Simulation summary

1. RbScO2 (space group P63/mmc), at 3 GPa: DFT-HSE06 calculated band-gap energy 5.10 eV
2. Ga5P2As3 (space group I-4m2): MACE-MPA-0 (machine-learned potential) cell volume per atom 22.5 Å^3/atom
3. In$_2$SeI$_4$ (space group I4/mmm, tetragonal): optB88-vdW enthalpy of formation -0.58 eV atom⁻¹
4. Ag4TeS7 (space group P1), +3.6% biaxial strain in the (001) plane: DFT-HSE06 calculated band-gap energy 2.35 eV